Simulation summary

- W$_4$Se$_5$Te$_3$ (Cm, No. 8), [100]–[010] shear strain: +5.4%: PBE+D3(BJ) elastic strain energy 5.186 meV per atom, τ 1.338 GPa
- CdMg$_3$O$_4$ (Pm$\bar{3}$m, No. 221), (111)-plane biaxial strain: -1.5%: AM05 elastic strain energy 5.157 meV per atom, mean in-plane stress σ$_∥$ (positive = tensile) -5.025 GPa
- TiZrO$_4$ (Pc, No. 7), (010)-plane biaxial strain: -2.4%: CHGNet 0.3.0 (machine-learned potential) elastic strain energy 9.343 meV per atom, mean in-plane stress σ$_∥$ (positive = tensile) -5.632 GPa
- AgLi$_2$HF$_2$ (P$\bar{3}$m1, No. 164), ε$_{biax}$ = +3% in the (0001) plane, all other strains zero: PET-MAD-S 1.6 (machine-learned potential) elastic strain energy 6.941 meV per atom, mean in-plane stress σ$_∥$ (positive = tensile) 3.439 GPa
- HfSiSe (P4/nmm), -1% biaxial strain in the (001) plane: PET-OMat-S (machine-learned potential) (remark: doubtful: it relaxed to a cell whose proportions differ from the given one's by over 8%) elastic strain energy 0.268 meV per atom, mean in-plane stress σ$_∥$ (positive = tensile) -0.162 GPa
- GaIn$_3$N$_3$As (P3m1, No. 156), [0001]–[11$\bar{2}$0] shear strain: +4.5%: GFN1-xTB (tight binding) elastic strain energy 1.622 meV per atom, τ 0.655 GPa
- Cs2Tl2Br3Cl3 (Fmm2), +1.6% uniaxial strain along [010], other dimensions held: MACE-MPA-0 (machine-learned potential) elastic strain energy 0.740 meV per atom, uniaxial stress (tension positive) 0.365 GPa
- Zn$_2$SSe (R3m, No. 160), under uniaxial strain of +2.25% in the [1$\bar{1}$00] direction, other dimensions fixed: GGA-PBE elastic strain energy 3.145 meV per atom, uniaxial stress (tension positive) 2.381 GPa